Simulation summary

At the r2SCAN+rVV10 level, Ca$_3$Fe$_2$O$_5$Br$_2$ in Cmmm shows an E$_{form}$ of -2.4 eV/atom.